intermetallic Ni$_3$Zn$_2$Al (space group P4/mmm, #123), neutral missing Ni atom (14-fold site), 24 atoms per supercell, pure elements as reference by SevenNet-0 (machine-learned potential) → E$_f$ 0.82 eV